Computed values

Ni (Fm-3m), W on Ni's site next to a vacancy of Ni, in the lowest form on its migration path by RPBE => local moment on the solute -0.2 μB, change in the total moment from the defect -5.2 μB
Co (Fm-3m), Ga on Co's site by DFT-PBEsol => local moment on the solute -0.1 μB, change in the total moment from the defect -3.1 μB